Calculated properties

compound  symmetry  method  result
Ta6NbW2  C2/m  r2SCAN  imaginary part of the interband dielectric function at 0.5 eV 97; imaginary part of the interband dielectric function at 0.75 eV 61; imaginary part of the interband dielectric function at 1 eV 30; imaginary part of the interband dielectric function at 1.25 eV 17; imaginary part of the interband dielectric function at 1.5 eV 13; imaginary part of the interband dielectric function at 2 eV 16
orthorhombic HfZrPtCu  Amm2, No. 38  r2SCAN  imaginary part of the interband dielectric function at 0.5 eV 81; imaginary part of the interband dielectric function at 0.75 eV 44; imaginary part of the interband dielectric function at 1 eV 39; imaginary part of the interband dielectric function at 1.25 eV 34; imaginary part of the interband dielectric function at 1.5 eV 30; imaginary part of the interband dielectric function at 2 eV 18
BaMgGe2  Pnma  r2SCAN  imaginary part of the interband dielectric function at 0.5 eV 28; imaginary part of the interband dielectric function at 0.75 eV 21; imaginary part of the interband dielectric function at 1 eV 17; imaginary part of the interband dielectric function at 1.25 eV 13; imaginary part of the interband dielectric function at 1.5 eV 15; imaginary part of the interband dielectric function at 2 eV 13
monoclinic Ca<sub>3</sub>AgZn<sub>3</sub>  C2/m, No. 12  r2SCAN  imaginary part of the interband dielectric function at 0.5 eV 93; imaginary part of the interband dielectric function at 0.75 eV 52; imaginary part of the interband dielectric function at 1 eV 30; imaginary part of the interband dielectric function at 1.25 eV 23; imaginary part of the interband dielectric function at 1.5 eV 16; imaginary part of the interband dielectric function at 2 eV 8.7
monoclinic SrPd<sub>2</sub>Sn<sub>2</sub>  C2/m, No. 12  r2SCAN  imaginary part of the interband dielectric function at 0.5 eV 34; imaginary part of the interband dielectric function at 0.75 eV 26; imaginary part of the interband dielectric function at 1 eV 23; imaginary part of the interband dielectric function at 1.25 eV 19; imaginary part of the interband dielectric function at 1.5 eV 19; imaginary part of the interband dielectric function at 2 eV 14
tetragonal ScFe<sub>2</sub>P<sub>2</sub>  I4/mmm, No. 139  r2SCAN  imaginary part of the interband dielectric function at 0.5 eV 33; imaginary part of the interband dielectric function at 0.75 eV 38; imaginary part of the interband dielectric function at 1 eV 25; imaginary part of the interband dielectric function at 1.25 eV 19; imaginary part of the interband dielectric function at 1.5 eV 19; imaginary part of the interband dielectric function at 2 eV 15
NdZn11  I41/amd  r2SCAN  imaginary part of the interband dielectric function at 3 eV 20; imaginary part of the interband dielectric function at 5 eV 4.8
tetragonal SrYMg<sub>2</sub>  P4/mmm, No. 123  r2SCAN  imaginary part of the interband dielectric function at 3 eV 7.7; imaginary part of the interband dielectric function at 5 eV 3.4
hexagonal Zr<sub>3</sub>Pd<sub>2</sub>In<sub>3</sub>  P-62m, No. 189  r2SCAN  imaginary part of the interband dielectric function at 3 eV 15; imaginary part of the interband dielectric function at 5 eV 11
orthorhombic MgPtCuAu  Pmmm, No. 47  r2SCAN  imaginary part of the interband dielectric function at 3 eV 10; imaginary part of the interband dielectric function at 5 eV 5.7
tetragonal ZrCuGa<sub>2</sub>  P4/mmm, No. 123  r2SCAN  imaginary part of the interband dielectric function at 3 eV 16; imaginary part of the interband dielectric function at 5 eV 12
tetragonal Y<sub>4</sub>Mg<sub>5</sub>  I4/mmm, No. 139  r2SCAN  imaginary part of the interband dielectric function at 3 eV 7.8; imaginary part of the interband dielectric function at 5 eV 4.0